Simulation summary

crystal  theory  remark  result
NiSi(011)/ZrSe2(0001)  r2SCAN+rVV10  -  shortest distance across 2.39 Å; interface dipole -0.49 eV
Nb2O5(100) covered by HfW2(110)  r2SCAN+rVV10 with HSE06 band edges  this method failed a lab check: a barrier's change between two metals on one substrate  electron barrier 0.22 eV; hole barrier 3.89 eV
monolayer BiOCl in contact with TiN(110)  r2SCAN+rVV10  the sheet didn't stay whole  unrelaxed work of separation 2.474 J/m²; spacing 2.279 Å; work function of the contact 3.103 eV; change of vacuum level on adding the sheet 1.469 eV
Ho(0001)/InSiTe3(0001)  r2SCAN+rVV10  this method failed a lab check: work of separation  work of separation 2.00 J/m²
monolayer PdS2 in contact with TiN(110)  r2SCAN+rVV10  the sheet didn't stay whole  unrelaxed work of separation 2.555 J/m²; spacing 2.339 Å; work function of the contact 3.060 eV; change of vacuum level on adding the sheet 1.887 eV
P63/mcm Ti5Si3(10-10) on Fd-3m NdMg2(110)  r2SCAN+rVV10  -  work of separation 2.52 J/m²; shortest distance across 2.66 Å; contact potential 0.44 eV
Fm-3m Rh(111) on Fd-3m MgCu2(111)  r2SCAN+rVV10  -  work of separation 3.82 J/m²; shortest distance across 2.40 Å; contact potential 0.68 eV
Ga0.1875Al0.8125P/GaP0.9375As0.0625 heterostructure on GaP(001)  HSE06 with spin–orbit coupling  -  electron barrier from the first layer into the second 0.490 eV; hole barrier from the first layer into the second -0.544 eV; theoretical first layer's gap 2.208 eV; theoretical second layer's gap 2.154 eV
cubic TaN(100)/Ti2InN(0001)  r2SCAN+rVV10  -  work of separation 4.17 J/m²; shortest distance across 1.97 Å; contact potential -1.81 eV
ZrOS(110) covered by Fe(110)  r2SCAN+rVV10 with HSE06 band edges  this method failed a lab check: a barrier's change between two metals on one substrate  electron barrier 0.83 eV; hole barrier 2.65 eV
WN on an AlN(0001) substrate  r2SCAN meta-GGA  -  interface energy 0.15 J/m²
ZrO2/AgAl interface  r2SCAN meta-GGA  a learned potential made the glass; this method failed a lab check: effective work function on HfO₂  effective work function 3.697 eV